Computed values

According to ωB97X-D3(BJ), gaseous Cr(CO)5(CNMe) (name: pentacarbonyl(methyl isocyanide)chromium) has a shortest Cr–C bond length (central atom to ligand) of 1.886 Å, a center-to-ligand d_max(Cr–C) of 1.978 Å, a smallest angle subtended at chromium by two bonded carbon atoms of 89 degrees and a θ_max(C–Cr–C) of 180 degrees.

According to ωB97X-D3(BJ), gaseous Cr(C2H4)(CO)4 (name: tetracarbonyl(ethylene)chromium) has a shortest Cr–C bond length (central atom to ligand) of 1.837 Å, a center-to-ligand d_max(Cr–C) of 2.195 Å, a smallest angle subtended at chromium by two bonded carbon atoms of 85 degrees, a θ_max(C–Cr–C) of 168 degrees, a smallest C-Cr-C2H4 angle of 96 degrees and a largest C-Cr-C2H4 angle of 159 degrees.